Computed values

When the product complex of the gas-phase protolysis Hf(N(CH3)2)4 + H2O2 → Hf(N(CH3)2)3(OOH) + HN(CH3)2 (singlet) is calculated with ωB97X-D3(BJ), the distance between the H and N atoms that become bonded in the reaction is 1.02 angstrom and the H-N MBO (bond formed on reaction) is 0.94. We ran ωB97X-D3(BJ) on the reactant complex of the gas-phase protolysis Ru(Me-amd)2(CO)2 + HN(CH3)2 → Ru(N(CH3)2)(Me-amd)(CO)2 + HMe-amd (singlet; HMe-amd: N,N'-dimethylacetamidine, Me-amd: N,N'-dimethylacetamidinate) and found that its distance between the H and N atoms that become bonded in the reaction is 1.76 angstrom and its H-N MBO (bond formed on reaction) is 0.13. When the transition state of the gas-phase protolysis Ru(Me-amd)2(CO)2 + CH3OH → Ru(Me-amd)(CH3O)(CO)2 + HMe-amd (singlet path; HMe-amd: N,N'-dimethylacetamidine, Me-amd: N,N'-dimethylacetamidinate) is calculated with ωB97X-D3(BJ), the H-N distance (forming bond) is 1.66 angstrom and the H–N Mayer bond order (forming bond) is 0.08.